formula & symmetry & theory & theoretical offset of the lowest direct bandgap above the fundamental bandgap with the GLLB-SC functional [eV] \\
\hline
tetragonal mercury indium selenide (HgIn$_2$Se$_4$) & No. 121 & GLLB-SC & 0.00 \\
orthorhombic Tl$_3$RbO$_2$F$_4$ & No. 26 & GLLB-SC & 0.54 \\
Ba2ZnAsN & P21/m & GLLB-SC & 0.00 \\